Calculated properties

Compound	Space group	Functional	Remark	Energy of mixing from K2PdZn2Cl8 and K2PdCd2Cl8 in the C2/m structure [meV/atom]
K2PdZnCdCl8	Cm	r2SCAN meta-GGA	doubtful: it includes the strain energy of another functional's geometry	5.967